| Crystal | Space group | Functional | Remark | Result |
|---|---|---|---|---|
| SnHgSeTe | Pmc21 | rVV10 | doubtful | mean distance d_avg of the 3 nearest atoms from the Hg site 2.961 Å |
| rhombohedral Mo₃CrZrHf | R3m, no. 160 | HSE06 | without LO-TO splitting | highest Γ-point phonon frequency 330 cm-1 |